DFT results

| formula | space group | case | theory | D(E) averaged from about 0.4 eV below to about 0.4 eV above E_F [states/eV per atom] |
|---|---|---|---|---|
| Ta₄CN₃ | P-6m2 | - | MS-B86bl | 0.349 |
| WC-type TaN | - | Ga_{Ta}, 1 of 18 replaced | HSE06 hybrid DFT | 0.154 |